Q: What does hybrid DFT (HSE06) give for the Pb_Zn defect in wurtz-stannite Cu2ZnSiS4 (on 1 of 4 sublattice sites) (remark: doubtful: it includes the strain energy of another functional's geometry)?
A: The substitutional energy is 1.52 eV.

Q: What does DFT (r2SCAN) give for the (10-10) surface plane of hexagonal Mo-Co compound MoCo5 [P-62m] (thickness t = 7.5 Å)?
A: The γ_surf is 2.63 J/m^2.